We ran ωB97X-D3(BJ) on the gas-phase reaction MoO2(acac)2 + C6H5OH → MoO2(OC6H5)(acac) + Hacac (second reactant: a molecular model of a phenolic hydroxyl; surface modeled: an oxidised carbon mask, or a resist; Hacac: acetylacetone (enol), acac: acetylacetonate) and found that its length of the first reactant's molybdenum–oxygen bond undergoing reaction is 2.00 Å, its first-reactant Mayer bond order for the Mo–O bond that undergoes reaction is 0.95, its Hirshfeld atomic charge on molybdenum in reactant 1 is 0.93 e, its bond distance d(H–O) (reactant 2, reacting bond) is 0.96 Å and its H–O Mayer bond order in the second reactant (reacting bond) is 0.96.